First-principles data

hexagonal Ru (space group #194), pair of substitutional Ti and S atoms on the Ru sublattice, 96-site supercell, 2.67 Å apart, on lattice sites 2.65 Å apart, sharing 2 host neighbours by r2SCAN meta-GGA -> d<sub>min</sub>(S-Ru) 2.39 angstrom, displacement of S from the ideal lattice site 0.50 angstrom